{"compound": "magnesium orthovanadate (Mg₃V₂O₈)", "space_group": "R3̄m, No. 166", "system": "Nb substituting for vanadium, substituted fraction x = 1/4", "method": "DFT (PBEsol)", "substitution energy E_sub [eV]": -0.57}
{"compound": "NiIr₄Y₅", "space_group": "P4/mmm, No. 123", "system": "(110) face, t_film = 9.4 Å", "method": "r²SCAN+rVV10", "E_surf [J m-2]": 1.62}
{"compound": "Pd₄BaGe₄", "space_group": "I4/m, No. 87", "system": "(100) face, t_film = 8.6 Å", "method": "r2SCAN meta-GGA", "density of states within about 0.2 eV of the Fermi energy [states/eV per atom]": 0.335}
{"compound": "Ti2VPd", "space_group": "Ama2", "method": "N12", "density of states within about 0.4 eV of the Fermi energy [states/eV per atom]": 1.198}
{"compound": "Pb₃TiCa₂O₁₀", "space_group": "P1̄, No. 2", "method": "LDA+U", "theoretical band gap [eV]": 0.59}
{"compound": "VNi₂S₄", "space_group": "Imma, No. 74", "system": "Fe substituting for Ni (4-fold site), substituted fraction x = 1/8", "method": "DFT-LDA", "density of states within about 0.4 eV of the Fermi energy [states/eV per atom]": 0.658, "spin polarization around the Fermi energy [%]": 1.18, "net spin magnetic moment per cell [Bohr magnetons]": 2.537, "largest on-site spin moment [Bohr magnetons]": 1.137}
{"compound": "AuPdYMg", "space_group": "F4̄3m, No. 216", "system": "(110) face, t_film = 4.8 Å", "method": "PET-OMAD-S (machine-learned potential)", "E_surf [J m-2]": 0.94}
{"compound": "V4Ni2Pd", "space_group": "Cmmm", "method": "HISS+SOC", "volume [A^3/atom]": 12.6}